Computed values

At the r2SCAN+U level, Cd2NiO4 (No. 91) shows a bulk modulus B of 133 GPa. According to r²SCAN, Ag3Pb2Sn3P6 (No. 217) has a bulk modulus B of 58 GPa. At the r²SCAN level, ThSn2N (No. 129) shows a bulk modulus B of 75 GPa. According to r²SCAN, Ge2As2S7 (P-1) has a bulk modulus B of 10 GPa.